First-principles data

Task: estimate the r2SCAN+rVV10 result for the F-43m CdTe(110)/P4mm PbTiO$_3$(100) interface.
Answer: W$_{sep}$ 0.411 J/m2, closest atomic contact across the interface 2.24 Å and potential step due to the interface dipole 0.668 eV

Task: estimate the r2SCAN+rVV10 result for the R-3c Al$_2$O$_3$(01-12)/Pnma BaSi$_2$O$_5$(100) interface.
Answer: W$_{sep}$ 0.771 J/m2, closest atomic contact across the interface 1.88 Å and potential step due to the interface dipole 3.30 eV

Task: estimate the r2SCAN+rVV10 result for the I-42d AgInSe$_2$(110)/Fm-3m K$_2$S(110) interface.
Answer: W$_{sep}$ 0.672 J/m2, closest atomic contact across the interface 2.42 Å and potential step due to the interface dipole 2.12 eV

Task: estimate the r2SCAN+rVV10 result for the C2/m Ni$_3$Sn$_4$(100)/I4/mcm Hf$_2$Si(101) interface.
Answer: W$_{sep}$ 3.54 J/m2, closest atomic contact across the interface 2.24 Å and contact potential difference 0.800 eV

Q: What does r2SCAN+rVV10 give for P-4m2 InGaAs2(100) [zincblende (110)] on P63/mmc WSe2(0001), fit 2?
A: The W$_{sep}$ is 0.275 J/m2, the closest atomic contact across the interface is 3.44 Å and the potential step due to the interface dipole is 0.0671 eV.

Q: What does r2SCAN+rVV10 give for the P4$_2$/mnm TaO$_2$(100)/Pmc2$_1$ AlGaN$_2$(100) [wurtzite (11-20)] interface (remark: this method failed a lab check: work of separation)?
A: The W$_{sep}$ is 3.03 J/m2.

Q: What does r2SCAN+rVV10 give for I-42d ZnSnP2(100) on I-4 Cu2ZnSnS4(100)?
A: The W$_{sep}$ is 1.88 J/m2, the closest atomic contact across the interface is 2.22 Å and the potential step due to the interface dipole is -0.133 eV.

Task: estimate the r2SCAN+rVV10 result for Pnma P2O5(100) on Pm-3m SrTiO3(110).
Answer: W$_{sep}$ 1.12 J/m2, closest atomic contact across the interface 1.50 Å and potential step due to the interface dipole 1.66 eV

Q: What does r2SCAN+rVV10 give for I41/amd Sn(101) on C2/m Nb2Se(100), fit 2?
A: The W$_{sep}$ is 1.42 J/m2, the closest atomic contact across the interface is 2.86 Å and the contact potential difference is 0.0737 eV.

Q: What does r2SCAN+rVV10 give for Immm Li2PdO2(001) on I4/mcm BaTe2(100)?
A: The W$_{sep}$ is 0.440 J/m2, the closest atomic contact across the interface is 2.72 Å and the potential step due to the interface dipole is -1.41 eV.

Task: estimate the r2SCAN+rVV10 result for the P6$_4$22 TaSi$_2$(0001)/P2$_1$/m Pt$_6$Si$_5$(001) interface.
Answer: W$_{sep}$ 3.47 J/m2, closest atomic contact across the interface 2.37 Å and contact potential difference -1.04 eV

Task: estimate the r2SCAN+rVV10 result for the P6$_3$/mcm Y$_5$Ge$_3$(0001)/R-3 MgTiO$_3$(0001) interface (remark: this method failed a lab check: work of separation).
Answer: W$_{sep}$ 2.17 J/m2

Task: estimate the r2SCAN+rVV10 result for the Pmn2$_1$ WTe$_2$(001)/Pnma LaYO$_3$(001) interface (remark: this method failed a lab check: work of separation).
Answer: W$_{sep}$ 0.462 J/m2

Task: estimate the r2SCAN+rVV10 result for the F-43m InSb(110)/P-4m2 Ga$_2$AsP(100) [zincblende (110)] interface.
Answer: W$_{sep}$ 0.687 J/m2, closest atomic contact across the interface 2.57 Å and potential step due to the interface dipole -0.367 eV

Task: estimate the r2SCAN+rVV10 result for the Fm-3m NaBr(110)/Ibam Ba$_2$ZnSb$_2$(010) interface.
Answer: W$_{sep}$ 0.435 J/m2, closest atomic contact across the interface 3.02 Å and potential step due to the interface dipole 0.197 eV

Q: What does r2SCAN+rVV10 give for I41/a BaMoO4(101) on R-3m Bi2Se3(0001), fit 2?
A: The W$_{sep}$ is 0.272 J/m2, the closest atomic contact across the interface is 3.13 Å and the potential step due to the interface dipole is -0.484 eV.